| Crystal | Symmetry | experimental value | Method | Result |
|---|---|---|---|---|
| cubic cobalt diselenide | Pa-3, cubic | - | DFT-PBEsol | magnetic moment 0.00 μB/atom |
| L21 GaFeCo2 | - | - | PBE+D3 | spin moment of Co 1.21 μB; spin moment of Fe 2.75 μB |
| tetragonal sodium tetrathiophosphate | P-42_1c, tetragonal | - | PBE0 | highest phonon at Γ with LO-TO splitting 581 cm⁻¹ |
| barium manganese trioxide | P6_3mc, hexagonal | BaMnO3 (hexagonal, P63/mmc): ordered moment 3 μB (for Mn, 1.8 K) | r2SCAN+rVV10 | spin moment of Mn 2.38 μB |
| Ni2SiO4 | Fd-3m | a = 8.043 Å (γ (spinel), 296 K, X-ray diffraction) | r2SCANh | lattice constant a 8.025 Å |
| potassium fluoride | Fm-3m, cubic | zone-centre TO phonon 189.7 cm⁻¹ (300 K) | r2SCANh | TO phonon at Γ 195 cm⁻¹ |
| zincblende boron monophosphide | F-43m, cubic | Debye temperature 985 K | BLYP | longitudinal speed of sound 11.2 km/s; transverse speed of sound 7.46 km/s; Debye temperature 1054 K |
| NiO | Fm-3m | band gap 4.0 eV (NaCl type) | HSEsol | calculated band gap 4.43 eV |